## aqueous [Sc(NH2O)(H2O)5]²⁺, distorted pentagonal bipyramidal, singlet, ligand bound by 1 O on N and 1 amine N; ligand, in any protonation state: hydroxylamine
ωB97M-V/SMD//B3LYP-D4 with no outer waters results
HOMO level: -9.982 eV
LUMO energy (may be a diffuse state): 0.369 eV
continuum solvation free energy ΔG_solv: -900.3 kJ mol⁻¹
dipole moment μ about the centre of mass: 9.35 D